DFT results

Calculations on Al5N2P2As in Imm2, no. 44 with MACE-MPA-0 (machine-learned potential) (remark: doubtful: it relaxed to a cell whose proportions differ from the given one's by over 8%) yield a Debye temperature ΘD from the average sound velocity of 474.7 K.
With vdW-DF3-opt2, we obtain for Pt3CdAg in P2/m, no. 10 an average volume per atom of 16.2 Å^3/atom.